| compound | symmetry | system | functional | remark | result |
|---|---|---|---|---|---|
| HfSSe | - | sheet | PET-MAD-S 1.6 (machine-learned potential) | - | min. optical phonon freq. at Γ (imag. as negative) 116.2 cm-1 |
| TiPbO2S | P4/mmm | pressurized to 5 GPa | PBEsol | - | min. optical phonon freq. at Γ (imag. as negative) -228.0 cm-1 |
| Zn5CdS5Se | P3m1 | - | PBE+D3 | - | min. optical phonon freq. at Γ (imag. as negative) 31.28 cm-1 |
| ordered CdS0.5Te0.5 | P-4m2 | - | PBE+D3 | - | min. optical phonon freq. at Γ (imag. as negative) 37.52 cm-1 |
| ordered Mg0.5Zn0.5Se | P3m1 | (0001) biaxial strain, ε = -0.8% | PET-OMAD-S+D3(BJ) (machine-learned potential) | - | min. optical phonon freq. at Γ (imag. as negative) 41.96 cm-1 |
| B2NP | P3m1 | - | PBEsol | - | min. optical phonon freq. at Γ (imag. as negative) 265.9 cm-1 |
| 1T-platinum ditelluride | - | - | vdW-DF-cx | - | min. optical phonon freq. at Γ (imag. as negative) 100.3 cm-1 |
| InBe3 | P-6m2 | - | PBEsol | - | min. optical phonon freq. at Γ (imag. as negative) 59.59 cm-1 |
| In2MoO6 | P42/mnm | - | PBE | - | min. optical phonon freq. at Γ (imag. as negative) 53.40 cm-1 |
| t-tellurium | - | -0.75% strain applied along the [11-20] axis | PET-OMAD-S (machine-learned potential) | - | min. optical phonon freq. at Γ (imag. as negative) 75.09 cm-1 |
| LiC6 | P6/mmm | - | GFN1-xTB (tight binding) | - | min. optical phonon freq. at Γ (imag. as negative) 192.2 cm-1 |
| zinc-blende iron mononitride | F-43m | (001) biaxial strain, ε = +1.5% | PET-OMat-S (machine-learned potential) | - | min. optical phonon freq. at Γ (imag. as negative) 603.8 cm-1 |
| 2H-tungsten ditelluride | P63/mmc | -0.75% strain applied along the [1-100] axis | rVV10 | - | min. optical phonon freq. at Γ (imag. as negative) 20.89 cm-1 |
| InSc2AlN4 | P-4m2 | +1.5% biaxial strain in the (001) plane | PBEsol | - | min. optical phonon freq. at Γ (imag. as negative) 108.3 cm-1; average high-frequency dielectric constant 6.562; zero-frequency electronic refractive index (directional average) 2.562 |
| SnSi4Ge5 | I-4m2 | - | PET-OMAD-S (machine-learned potential) | - | min. optical phonon freq. at Γ (imag. as negative) 45.57 cm-1 |
| RhO2 | - | sheet, -1% biaxial strain in its plane | PBEsol | - | min. optical phonon freq. at Γ (imag. as negative) 469.7 cm-1 |
| La2S2Se | P-3m1 | - | PBE+D3(BJ) | - | min. optical phonon freq. at Γ (imag. as negative) -41.68 cm-1 |
| h-Al2Ti | - | +2% [010] uniaxial strain, lateral dimensions fixed | PBE | - | min. optical phonon freq. at Γ (imag. as negative) 204.4 cm-1 |
| titanium nitride | - | (001) biaxial strain, ε = +0.75% | MEAM (force field) | - | min. optical phonon freq. at Γ (imag. as negative) 453.1 cm-1 |
| ordered Sn0.5Ge0.5BiSbSe4 | P2 | - | MACE-MPA-0 (machine-learned potential) | - | min. optical phonon freq. at Γ (imag. as negative) -110.6 cm-1 |
| Ni2MnCo2Fe5 | P4/mmm | - | PET-OMat-S (machine-learned potential) | - | min. optical phonon freq. at Γ (imag. as negative) 85.78 cm-1 |
| PdS | P63/mmc | - | r2SCAN | - | min. optical phonon freq. at Γ (imag. as negative) 86.27 cm-1 |
| Ni2NF | P-4m2 | - | LDA | doubtful | min. optical phonon freq. at Γ (imag. as negative) 181.7 cm-1 |
| wurtzite CdS | P63mc | -1.6% uniaxial strain along [11-20] | PBEsol | - | min. optical phonon freq. at Γ (imag. as negative) 40.87 cm-1 |